Computed values

1. amorphous InGaZnO$_4$ surface carrying 6.9 × 10¹⁴ OH/cm², band of the O-H stretch of weakly hydrogen-bonded OH bonded to Ga and W (one mode per cell) at the reacting site after the step O-WF5* + H2O → O-WF4(OH)* + HF (earlier: WF6 binds at O-H and loses F as HF), 1.2 nm² cell: rev-vdW-DF2 (remark: such values missed their lab check in r2SCAN+rVV10; one small patch, and a learned potential made the glass; the product may have lower forms) wave number (harmonic) 3534 cm⁻¹
2. hydroxylated α-cristobalite SiO$_2$(101) (single silanols, 4.9 OH/nm²), band of the antisymmetric Mo-Cl stretch of Cl bonded to Mo (one mode per cell) at the reacting site after the step O-H* + MoCl5 → O-MoCl4* + HCl, 1.6 nm² cell: r²SCAN+rVV10 (remark: such values missed their lab check in r2SCAN+rVV10; the product may have lower forms; less sure, as it couples to atoms that were held) wave number (harmonic) 432 cm⁻¹, harmonic wavenumber with deuterium substituted for hydrogen 435 cm⁻¹
3. NH$_2$/NH-terminated β-Si$_3$N$_4$(0001) (6.0 NH$_2$ nm⁻², 6.0 NH nm⁻²), band of the scissor of NH2 bonded to Si (mixed with the scissor of NH2 bonded to Hf and Si; one mode per cell) at the reacting site after the step N-H* + N-HfCl3* → (N)2HfCl2* + HCl (earlier: HfCl4 binds at N-H and loses Cl as HCl), 1.5 nm² cell: r²SCAN+rVV10 (remark: such values missed their lab check in r2SCAN+rVV10; the product may have lower forms) wave number (harmonic) 1552 cm⁻¹
4. hydroxyl-covered monoclinic HfO$_2$(001) with 7.6 bridged OH groups per nm², band of the bend of OH bonded to two Hf (the 4th highest in wavenumber of 4 such; one mode per cell) at the reacting site after the step O-H* + MoO2Cl2 → O-MoO2Cl* + HCl, 1.1 nm² cell: rev-vdW-DF2 (remark: such values missed their lab check in r2SCAN+rVV10; the product may have lower forms) wave number (harmonic) 687 cm⁻¹
5. bare GaAs(110), band of the torsion of CH3 bonded to N (one mode per cell) at the reacting site after the step SiMe3(NMe2) → SiMe3* + NMe2*, 1.4 nm² cell: DFT (PBEsol) (remark: the product may have lower forms) wave number (harmonic) 288 cm⁻¹
6. cassiterite (SnO$_2$), substitutional Al impurity at the Sn site next to a substitutional N impurity at the O site, charge +4, C1 symmetry, local vibrational mode: the 2nd highest of 6 found about its light atoms, an asymmetric O-N-O stretch: r2SCAN meta-GGA (remark: its lab check passed, but had no case like this; the defect has a further local mode, which wasn't calculated) wave number within the harmonic approximation 1157 cm⁻¹, ν̃_harm (¹⁴N → ¹⁵N at the defect's N) 1131 cm⁻¹, harmonic LVM frequency with one ¹⁶O located 1.27 Å from the defect N replaced by ¹⁸O 1140 cm⁻¹
7. hydroxylated α-Al$_2$O$_3$(0001) surface with 15.3 bridging OH groups per nm², band of the rock of CH3 bonded to Si (mixed with the antisymmetric Si-C stretch of CH3 bonded to Si; the 3rd highest in wavenumber of 3 such; one mode per cell) at the reacting site before the step O-SiMe3* + ZnEt2 → O-ZnEt* + SiMe3Et (earlier: SiMe3(NMe2) binds at O-H and loses NMe2 as HNMe2), 1.4 nm² cell: DFT (PBEsol) (remark: such values missed their lab check in r2SCAN+rVV10) wave number (harmonic) 642 cm⁻¹
8. Si0.5Ge0.5(100), with OH on each dimer's Si and H on its Ge, on alternate sides of the row, band of the Si-O stretch of OH bonded to Si (mixed with the bend of OH bonded to Si; motion of the slab's own bonds; the higher in wavenumber of 2 such; one mode per cell) at the reacting site before the step O-H* + Hf(NMe2)4 → O-Hf(NMe2)3* + HNMe2, 1.2 nm² cell: r²SCAN+rVV10 (remark: one random arrangement of the alloy) wave number (harmonic) 886 cm⁻¹
9. pristine Si(001)(2×1), band of the rock of GeH2 bonded to two Ge (mixed with the rock of GeH2 bonded to Ge; one mode per cell) at the reacting site after the step Ge2H6(g) → Ge2H5* + H* (at neighbouring atoms of two dimers in one row (bare Si and bare Ge)), 2.4 nm² cell: r²SCAN+rVV10 (remark: the product may have lower forms; less sure, as it couples to atoms that were held) wave number (harmonic) 330 cm⁻¹, harmonic wavenumber with deuterium substituted for hydrogen 240 cm⁻¹
10. Mo(110) (clean), band of the antisymmetric deformation of CH3 bonded to three Mo (the higher in wavenumber of 2 such; one mode per cell) at the reacting site after the step Pt(MeCp)Me3 → Pt(MeCp)Me2* + Me*, 1.1 nm² cell: DFT (PBEsol) (remark: such values missed their lab check in r2SCAN+rVV10; other bonds also changed, which the equation doesn't show; the product may have lower forms) wave number (harmonic) 1302 cm⁻¹
11. saturated AlN(10$\bar{1}$0) with one Al–NH$_2$ bond per topmost Al and one N–H bond per topmost N, band of the N-H stretch of NH bonded to three Al (one mode per cell) at the reacting site after the step N-H* + N-Hf(NH2)3* → (N)2Hf(NH2)2* + NH3 (earlier: HfCl4 binds at N-H and loses Cl as HCl, then NH3 replaces the grafted group's Cl with NH2, releasing HCl (three times)), 0.9 nm² cell: DFT (PBEsol) (remark: the product may have lower forms) wave number (harmonic) 3269 cm⁻¹
12. bare Ru(0001), band of the C-O stretch of O bonded to C and Ru (2 modes per cell) at the reacting site after the step W(CO)5* → W(CO)4* + CO* (earlier: W(CO)6 dissociates at its bond to CO), 1.0 nm² cell: DFT (PBEsol) (remark: such values missed their lab check in r2SCAN+rVV10; the product may have lower forms) harmonic vibrational frequency (intensity-weighted average) 1496 cm⁻¹
13. rhombohedral LaAlO$_3$ (R$\bar{3}$c), substitutional N impurity at the O site next to a substitutional N impurity at the O site, charge +3, C1 symmetry, local vibrational mode: the only one, mainly a stretch of N-N: r2SCAN meta-GGA (remark: its lab check passed, but had no case like this) wave number within the harmonic approximation 1859 cm⁻¹, harmonic frequency with ¹⁵N substituted for ¹⁴N at both N atoms of the defect 1796 cm⁻¹
14. hexagonal La2O3 (P-3m1), Hf on La's site next to interstitial H, charge +2, C1 symmetry, local vibrational mode: the highest of 3 found about its light atoms, mainly a stretch of O-H: r2SCAN meta-GGA (remark: rough, as the stretch pulls hard on its neighbours) wave number within the harmonic approximation 3178 cm⁻¹, ω$_{harm}$ (defect H → D) 2320 cm⁻¹, harmonic LVM frequency with one ¹⁶O located 0.99 Å from the defect H replaced by ¹⁸O 3167 cm⁻¹
15. cubic Y$_2$O$_3$ (Ia$\bar{3}$), substitutional Si impurity at the Y site next to a substitutional Si impurity at the Y site, charge +2, C1 symmetry, local vibrational mode: the 2nd highest of 8: RPBE at r²SCAN's lattice (remark: its lab check passed, but had no case like this) wave number within the harmonic approximation 797 cm⁻¹
16. diamond-cubic Ge, Bi substitutional next to a C substitutional, at the measured lattice, charge -1, C3v symmetry, local vibrational mode: the 2nd highest of 2: r2SCAN meta-GGA (remark: the structure may be metastable in r2SCAN; may depend on the cell's size and k-points) wave number within the harmonic approximation 303 cm⁻¹, harmonic vibrational wavenumber after ¹²C → ¹³C isotopic substitution of the defect's C 300 cm⁻¹
17. wurtzite GaN (P63mc), Ca on Ga's site next to Si on Ga's site, charge 0, C1 symmetry, local vibrational mode: the 4th highest of 9, mostly of atoms other than the defect's Si: r2SCAN meta-GGA (remark: may lie within the host's longitudinal optical band) wave number within the harmonic approximation 761 cm⁻¹, harmonic frequency with the defect's ²⁸Si replaced by ³⁰Si 759 cm⁻¹
18. Rh(111) (clean), band of the umbrella of CH3 bonded to O (one mode per cell) at the reacting site before the step OMe* → O* + CH3* (earlier: OMe is adsorbed alone), 1.0 nm² cell: DFT (PBEsol) (remark: such values missed their lab check in r2SCAN+rVV10) wave number (harmonic) 1375 cm⁻¹
19. bixbyite In2O3 (Ia-3), Ti on In's site next to interstitial O, charge -1, C1 symmetry, local vibrational mode: the 3rd highest of 4: PBEsol at r²SCAN's lattice (remark: its lab check passed, but had no case like this) wave number within the harmonic approximation 662 cm⁻¹
20. diamond (C), Sn substitutional next to an interstitial H atom, charge +1, nearly C3v symmetry, local vibrational mode: the highest of 2, mainly a stretch of C-H: RPBE at r²SCAN's lattice wave number within the harmonic approximation 3175 cm⁻¹